DFT results

[GGA-PBEsol] ordered AlP₀.₇₅As₀.₂₅ (112̄0) (P3m1), slab thickness = 9.7 Å: ionisation energy = 5.7 eV
[r2SCAN+SOC] chalcopyrite SnZnN₂ (110), slab thickness = 5.0 Å: ionisation energy = 5.4 eV
[HSE06] Sc₃BC₃ (110) (P4/mmm), slab thickness = 4.7 Å: ionisation energy = 3.8 eV
[TASK] strontium hafnium lead oxide Sr₂HfPbO₆ (P2₁/c), (010) surface, slab thickness = 8.8 Å: ionisation energy = 6.1 eV
[HSE06] barium magnesium fluoride BaMgF₄ (Cmcm), (010) surface, slab thickness = 21.6 Å: ionisation energy = 9.7 eV
[GGA-PBEsol] SrCO₃ (010) (P2₁/m), slab thickness = 10.1 Å: ionisation energy = 6.1 eV
[EV93] Zn₄BeS₃Te₂ (112̄0) (R3m), slab thickness = 7.9 Å: ionisation energy = 5.1 eV
[vdW-DF2] Cd2ZnSe3, (110) film, about 8 Å thick ({21-30} on the underlying hexagonal axes), with S for the outermost Se: ionisation energy = 6.1 eV